Calculated properties

Crystal	Space group	System	experiment	Theory	Result
Nb2BaO6	Pbam	-	Nb2BaO6 (phase not stated): density 5.44 g/cm³	HSE	lattice constant a 6.102 Å; lattice constant b 10.51 Å; lattice constant c 3.877 Å; density 5.597 g/cm³; mean distance to the nearest neighbour 1.980 Å; shortest distance between two atoms 1.861 Å
YPt6B2	P-31m	Cl substituting for B, 1 in 6	-	r²SCAN	lattice constant a 5.552 Å; lattice constant c 5.490 Å; mean distance from the doped site to its 6 nearest neighbours 3.003 Å; change in volume per atom -0.472 %